Task: estimate the PBE result for ordered Ga0.5Al1.5O3 (R-3, rhombohedral) (R-3 chemical order, 12% hetero-pairs) (remark: doubtful: it includes the strain energy of another functional's geometry).
Answer: ΔE relative to the R3 configuration 1.529 meV/atom

Q: What does SevenNet-l3i5 (machine-learned potential) give for In3GaO6 (R-3)?
A: The ΔE relative to the R3 configuration is 6.603 meV/atom.

Q: What does SCAN give for In3ScO6 (R-3, rhombohedral) (R-3 chemical order, 12% hetero-pairs) (remark: doubtful: it includes the strain energy of another functional's geometry)?
A: The ΔE relative to the R3 configuration is -6.185 meV/atom.